DFT results

At the transition-state theory on r2SCAN+rVV10 level, one He atom in a-GeSe2 (at one supercell's bottleneck, with a closest He–Se contact of 2.72 Å and its centre 2.58 Å from the nearest atom of the empty host) (remark: not checked against measurements; a learned potential made the glass; uncertain by an order of magnitude or more; a real film may be far more permeable) shows a log10 P at 25 °C for that cell (dilute-gas permeability P in mol/(m·s·Pa)) of -18.3, a log10 P at 200 °C for that cell (dilute-gas permeability P in mol/(m·s·Pa)) of -16.4 and a log10 P at 400 °C for that cell (dilute-gas permeability P in mol/(m·s·Pa)) of -15.4. According to transition-state theory on r2SCAN+rVV10, one He atom in a-MgAl2O4 (at one cell's bottleneck, in a ring of 3 Al, 1 Mg and 4 O atoms, centred 1.79 Å from the nearest atom of the undisturbed glass, closest contact He to Al 1.87 Å) (remark: not checked against measurements; a learned potential made the glass; uncertain by an order of magnitude or more; a real film may be far more permeable) has a log10 P at 25 °C for that cell (dilute-gas permeability P in mol/(m·s·Pa)) of -43.4, a log10 P at 200 °C for that cell (dilute-gas permeability P in mol/(m·s·Pa)) of -32.4 and a log10 P at 400 °C for that cell (dilute-gas permeability P in mol/(m·s·Pa)) of -26.8. According to transition-state theory on r2SCAN+rVV10, one NH3 molecule in a-GeO2 (at one cell's bottleneck, in a ring of 11 Ge and 11 O atoms, centred 1.67 Å from the nearest atom of the undisturbed glass, closest contact H to O 2.16 Å) (remark: not checked against measurements; a learned potential made the glass; may hold only below about 10^-8 Pa; a lower path may be missing; uncertain by an order of magnitude or more; a real film may be far more permeable) has a log10 P at 25 °C for that cell (dilute-gas permeability P in mol/(m·s·Pa)) of -15.1. At the transition-state theory on r2SCAN+rVV10 level, one CO2 molecule in amorphous GeS2 (at one cell's bottleneck, centred 2.52 Å from the nearest atom of the undisturbed glass, closest contact O to S 2.88 Å) (remark: not checked against measurements; a learned potential made the glass; may hold only below about 10^5 Pa; the barrier is only a lower bound for its path; uncertain by an order of magnitude or more; a real film may be far more permeable) shows a log10 P at 25 °C for that cell (dilute-gas permeability P in mol/(m·s·Pa)) of -22.3. At the transition-state theory on r2SCAN on r2SCAN+rVV10 geometries level, one N2 molecule in amorphous GeSe (remark: not checked against measurements; a learned potential made the glass; uncertain by an order of magnitude or more; a real film may be far more permeable; in some cells a lower path may be missing, or the top is approximate, as no saddle converged, or the barrier is only a lower bound for its path) shows a log10 of the permeation coefficient in mol/(m·s·Pa) (low-pressure limit, 25 °C, median of 5 cells) of -45.2, a log10 of the permeation coefficient in mol/(m·s·Pa) (low-pressure limit, 200 °C, median of 5 cells) of -34.0 and a log10 of the permeation coefficient in mol/(m·s·Pa) (low-pressure limit, 400 °C, median of 5 cells) of -28.3. At the transition-state theory on r2SCAN+rVV10 level, one triplet O2 molecule in a-SnO2 (at one cell's bottleneck, in a ring of 6 Sn and 6 O atoms, centred 1.28 Å from the nearest atom of the undisturbed glass, closest contact O to O 2.15 Å) (remark: not checked against measurements; a learned potential made the glass; bonds of the glass change; the search can miss sites where the gas takes an electron or reacts; a lower path may be missing; the top is approximate, as no saddle converged; uncertain by an order of magnitude or more; a real film may be far more permeable) shows a log10 P at 25 °C for that cell (dilute-gas permeability P in mol/(m·s·Pa)) of -86.4, a log10 P at 200 °C for that cell (dilute-gas permeability P in mol/(m·s·Pa)) of -60.4 and a log10 P at 400 °C for that cell (dilute-gas permeability P in mol/(m·s·Pa)) of -47.1. According to transition-state theory on r2SCAN+rVV10, one H2O molecule in hydrogenated amorphous silicon carbonitride (SiCN:H) with 21% H (modelled as Si46N32C26H28) (at one cell's bottleneck, in a ring of 10 Si, 6 C and 4 N atoms, centred 1.71 Å from the nearest atom of the undisturbed glass, closest contact H to H 1.60 Å) (remark: not checked against measurements; the glass is a bond-switching model; may hold only below about 10^1 Pa; for the intact gas, which may also react with the glass; uncertain by an order of magnitude or more; a real film may be far more permeable) has a log10 P at 25 °C for that cell (dilute-gas permeability P in mol/(m·s·Pa)) of -16.0. At the transition-state theory on r2SCAN+rVV10 level, one Ne atom in a-ZrSiO4 (at one cell's bottleneck, in a ring of 5 Zr and 5 O atoms, centred 1.6 Å from the nearest atom of the undisturbed glass, closest contact Ne to O 2.31 Å) (remark: not checked against measurements; a learned potential made the glass; bonds of the glass change; uncertain by an order of magnitude or more; a real film may be far more permeable) shows a log10 P at 25 °C for that cell (dilute-gas permeability P in mol/(m·s·Pa)) of -26.4, a log10 P at 200 °C for that cell (dilute-gas permeability P in mol/(m·s·Pa)) of -21.8, a log10 P at 400 °C for that cell (dilute-gas permeability P in mol/(m·s·Pa)) of -19.4 and a log10 P at 900 °C for that cell (dilute-gas permeability P in mol/(m·s·Pa)) of -17.0. According to transition-state theory on r2SCAN+rVV10, one triplet O2 molecule in amorphous SiOₓ with x = 1.75 (modelled as Si40O70) (at one cell's bottleneck, in a ring of 7 Si and 7 O atoms, centred 1.9 Å from the nearest atom of the undisturbed glass, closest contact O to O 2.48 Å) (remark: not checked against measurements; the glass is a bond-switching model; the search can miss sites where the gas takes an electron or reacts; uncertain by an order of magnitude or more; a real film may be far more permeable) has a log10 P at 200 °C for that cell (dilute-gas permeability P in mol/(m·s·Pa)) of -24.9, a log10 P at 400 °C for that cell (dilute-gas permeability P in mol/(m·s·Pa)) of -22.0 and a log10 P at 900 °C for that cell (dilute-gas permeability P in mol/(m·s·Pa)) of -19.0. According to transition-state theory on r2SCAN+rVV10, one H2 molecule in a-Sc2O3 (at one cell's bottleneck, in a ring of 4 Sc and 4 O atoms, centred 1.71 Å from the nearest atom of the undisturbed glass, closest contact H to O 1.76 Å) (remark: not checked against measurements; a learned potential made the glass; for the intact gas, which may also react with the glass; uncertain by an order of magnitude or more; a real film may be far more permeable) has a log10 P at 25 °C for that cell (dilute-gas permeability P in mol/(m·s·Pa)) of -46.9, a log10 P at 200 °C for that cell (dilute-gas permeability P in mol/(m·s·Pa)) of -34.7 and a log10 P at 400 °C for that cell (dilute-gas permeability P in mol/(m·s·Pa)) of -28.5. According to transition-state theory on r2SCAN+rVV10, one Xe atom in amorphous hydrogenated silicon with 10 at.% hydrogen content (simulated as H12Si108) (at one supercell's bottleneck, with a closest Xe–Si contact of 2.67 Å and its centre 1.38 Å from the nearest atom of the empty host) (remark: not checked against measurements; a learned potential made the glass; bonds of the glass change; what the saddle joins is unconfirmed; the barrier is only a lower bound for its path; another electronic state may be lower; a lower path may be missing; uncertain by an order of magnitude or more; a real film may be far more permeable) has a log10 P at 25 °C for that cell (dilute-gas permeability P in mol/(m·s·Pa)) of -121.9, a log10 P at 200 °C for that cell (dilute-gas permeability P in mol/(m·s·Pa)) of -82.2 and a log10 P at 400 °C for that cell (dilute-gas permeability P in mol/(m·s·Pa)) of -62.1. At the transition-state theory on rev-vdW-DF2 on r2SCAN+rVV10 geometries level, one H2O molecule in a-Nb2O5 (remark: not checked against measurements; a learned potential made the glass; may hold only below about 10^-8 Pa; for the intact gas, which may also react with the glass; uncertain by an order of magnitude or more; a real film may be far more permeable; in some cells one of the path's saddles is unconfirmed, so the barrier may be too low, or a lower path may be missing, or what the saddle joins is unconfirmed, or the barrier is only a lower bound for its path, or the energy may include a settling of the glass) shows a log10 of the permeation coefficient in mol/(m·s·Pa) (low-pressure limit, 25 °C, median of 5 cells) of -20.9. At the transition-state theory on r2SCAN+rVV10 level, one Cl2 molecule in regular-density glassy SiO2 (structure created by bond switching) (at one cell's bottleneck, in a ring of 8 Si and 8 O atoms, centred 2.41 Å from the nearest atom of the undisturbed glass, closest contact Cl to O 2.65 Å) (remark: not checked against measurements; the glass is a bond-switching model; may hold only below about 10^4 Pa; uncertain by an order of magnitude or more; a real film may be far more permeable) shows a log10 P at 25 °C for that cell (dilute-gas permeability P in mol/(m·s·Pa)) of -44.1. At the transition-state theory on r2SCAN+rVV10 level, one H2 molecule in a-Na2Si2O5 (at one cell's bottleneck, in a ring of 2 Na, 3 Si and 5 O atoms, centred 2 Å from the nearest atom of the undisturbed glass, closest contact H to O 2.15 Å) (remark: not checked against measurements; a learned potential made the glass; a lower path may be missing; uncertain by an order of magnitude or more; a real film may be far more permeable) shows a log10 P at 25 °C for that cell (dilute-gas permeability P in mol/(m·s·Pa)) of -28.4, a log10 P at 200 °C for that cell (dilute-gas permeability P in mol/(m·s·Pa)) of -22.8 and a log10 P at 400 °C for that cell (dilute-gas permeability P in mol/(m·s·Pa)) of -20.0. According to transition-state theory on r2SCAN+rVV10, one H2 molecule in a-As2Se3 (at one supercell's bottleneck, with a closest H–Se contact of 2.59 Å and its centre 2.2 Å from the nearest atom of the empty host) (remark: not checked against measurements; a learned potential made the glass; a lower path may be missing; uncertain by an order of magnitude or more; a real film may be far more permeable) has a log10 P at 25 °C for that cell (dilute-gas permeability P in mol/(m·s·Pa)) of -22.8, a log10 P at 200 °C for that cell (dilute-gas permeability P in mol/(m·s·Pa)) of -19.0 and a log10 P at 400 °C for that cell (dilute-gas permeability P in mol/(m·s·Pa)) of -17.1. According to transition-state theory on rev-vdW-DF2 on r2SCAN+rVV10 geometries, one H2 molecule in a-In2O3 (remark: not checked against measurements; a learned potential made the glass; for the intact gas, which may also react with the glass; uncertain by an order of magnitude or more; a real film may be far more permeable; in some cells a lower path may be missing, or the barrier is only a lower bound for its path) has a log10 of the permeation coefficient in mol/(m·s·Pa) (low-pressure limit, 25 °C, median of 5 cells) of -50.5, a log10 of the permeation coefficient in mol/(m·s·Pa) (low-pressure limit, 200 °C, median of 5 cells) of -36.9 and a log10 of the permeation coefficient in mol/(m·s·Pa) (low-pressure limit, 400 °C, median of 5 cells) of -30.0.